First-principles data

wurtzite GaN [P63mc], As on N's site next to F on N's site, charge +1, spin 1/2, about C1 symmetry, nucleus: Ga with 2 N at 1.92 Å and 1 As at 2.28 Å, with the most spin | HSE (remark: this charge is never the stable one) | ⁶⁹Ga quadrupole coupling constant: 36.2 MHz | EFG asymmetry parameter η: 0.57 | net spin within the atom's Voronoi cell: 0.325 electrons | PAW-sphere s spin population of the atom: 0.069 electrons | atomic p spin population ρ_p (PAW sphere): 0.138 electrons | d contribution to the site's PAW-sphere spin magnetisation: 0.007 electrons
β-Ga2O3 [#12], Al incorporated on the Ga sublattice adjacent to Zn incorporated on the Ga sublattice, charge 0, spin 1/2, on the Ga site with 4 O at a mean 1.84 Å and the Ga site with 6 O at a mean 2.00 Å, about C1 symmetry, nucleus: Ga with 4 O at 1.81 to 1.91 Å, 1.91 Å from the atom with the most spin | HSE | ⁶⁹Ga quadrupole coupling constant: 29.4 MHz | EFG asymmetry parameter η: 0.74 | net spin within the atom's Voronoi cell: -0.006 electrons | PAW-sphere s spin population of the atom: -0.004 electrons | atomic p spin population ρ_p (PAW sphere): -0.009 electrons | d contribution to the site's PAW-sphere spin magnetisation: 0.003 electrons